Simulation summary

Task: estimate the r2SCAN on HSE06 geometries result for Ca on Al's site next to Zr on Al's site in α-Al2O3 (space group R-3c) (charge -1, spin 1/2, about C3 symmetry, nucleus: Al with 6 O at 1.81 to 2.00 Å, 2.89 Å from the atom with the most spin, mean of 3 alike).
Answer: aluminum-27 nuclear quadrupole coupling eQV_zz/h 4.45 MHz and Voronoi atomic spin population ρ 0.002 electrons

Q: What does HSE06 give for the P_Al defect in w-aluminium nitride (charge -1, spin 1/2, about Cs symmetry, nucleus: Al with 4 N at 1.87 to 1.90 Å, 6.63 Å from the atom with the most spin, mean of 2 alike) (remark: this charge is never the stable one)?
A: The aluminum-27 nuclear quadrupole coupling eQV_zz/h is 2.03 MHz, the electric field gradient asymmetry parameter is 0.77 and the Voronoi atomic spin population ρ is 0.002 electrons.